Computed values

tetragonal Mg2SnGeN4 (I-4) was studied in RPA@r2SCAN, where its formation energy from the elements equals -0.57 eV per atom.

AgCuAl2Te4 (I-4) (+2% biaxial strain in the (100) plane) was studied in evGW0@r2SCAN, where its calculated energy band gap equals 1.97 eV.

stannite-type Cu2HgSnSe4 was studied in GGA-PBEsol (remark: doubtful), where its direction-averaged lattice contribution to the thermal conductivity at room temperature equals 2.310 W/m·K, its lattice contribution to the thermal conductivity normal to the c axis at room temperature equals 2.532 W/m·K, its lattice contribution to the c-axis thermal conductivity at room temperature equals 1.865 W/m·K and its lattice thermal conductivity (κ_xx + κ_yy + κ_zz)/3 at room temperature with one isotope per element equals 2.325 W/m·K.

cubic HfIr2Zn (Fm-3m) was studied in rVV10, where its formation energy from the elements equals -0.73 eV per atom.